{"compound": "Mo(CH2CHCHCH2)3(ads) on Mo(110)", "method": "RPBE//rev-vdW-DF2", "remark": "the same calculation in rev-vdW-DF2 missed its lab check; some starts fell apart, so it may be short-lived", "adsorption energy ΔE_ads (exothermic negative) [eV]": -3.44}
{"compound": "Co(CH2CHCH2)(CO)3 adsorbed on Si-terminated CoSi2(111) precovered with 2.7 N(CH3)2 per nm²", "system": "1.49 nm² cell", "method": "RPBE//rev-vdW-DF2", "remark": "the same calculation in rev-vdW-DF2 missed its lab check on clean surfaces", "adsorption energy ΔE_ads (exothermic negative) [eV]": 0.58, "ΔΔE_ads vs. clean surface (positive = weaker binding) [eV]": 0.29}
{"compound": "CO adsorbed on Si-terminated IrSi(011) (axes b < a < c) precovered with 2.5 Cl per nm²", "system": "simulation cell of 1.57 nm² in the surface plane", "method": "rev-vdW-DF2", "remark": "this method missed its lab check on clean surfaces", "adsorption energy ΔE_ads (exothermic negative) [eV]": -1.56, "ΔΔE_ads vs. clean surface (positive = weaker binding) [eV]": -0.05}
{"compound": "RuO4 adsorbed on Ge(100)-(2×1) with one OH and one H per dimer, all OH on the same side of the row", "system": "molecular adsorbate, areal density 0.78 nm⁻²", "method": "RPBE-D3//r²SCAN+rVV10", "remark": "not checked against measurements; the gap nearly closes, so it's sensitive to the cell and method; at best metastable, as a reacted form is lower in r2SCAN+rVV10", "adsorbate binding energy Eb (more negative = stronger binding) [eV]": -0.74}
{"compound": "HCOOH on Ir(211) with 1.6 hfac nm⁻² preadsorbed", "system": "1.82 nm² cell, hfac: hexafluoroacetylacetonate", "method": "rev-vdW-DF2", "remark": "this method missed its lab check on clean surfaces", "adsorption energy ΔE_ads (exothermic negative) [eV]": -1.45}
{"compound": "CH4 adsorbed on Ru/Si-terminated CsCl-type RuSi(110) precovered with 8.2 CH3 per nm²", "system": "simulation cell of 0.97 nm² in the surface plane", "method": "optB88-vdW//rev-vdW-DF2", "remark": "the same calculation in rev-vdW-DF2 missed its lab check on clean surfaces; the surface itself rearranges", "adsorption energy ΔE_ads (exothermic negative) [eV]": -0.19, "ΔΔE_ads vs. clean surface (positive = weaker binding) [eV]": -0.03}
{"compound": "ZrCl4/F-covered GaN(0001), 3 F per 4 top Ga", "system": "molecular adsorbate, areal density 0.95 nm⁻²", "method": "r²SCAN+rVV10", "remark": "not checked against measurements; the slab has an unscreened polarization field; a bond of the surface opens", "adsorbate binding energy Eb (more negative = stronger binding) [eV]": -3.09}
{"compound": "Si2Cl6/CO-covered tetragonal MoSi2(112) (Si-terminated, 8.1 CO/nm²)", "system": "simulation cell of 1.24 nm² in the surface plane", "method": "RPBE//rev-vdW-DF2", "remark": "the same calculation in rev-vdW-DF2 missed its lab check on clean surfaces; the surface itself rearranges; the layer rearranges into a lower form than its reference; an adsorbed state may be short-lived; the layer has a lower arrangement that the search missed; may include a further rebuilding of the surface", "adsorption energy ΔE_ads (exothermic negative) [eV]": 0.35, "ΔΔE_ads vs. clean surface (positive = weaker binding) [eV]": -0.03}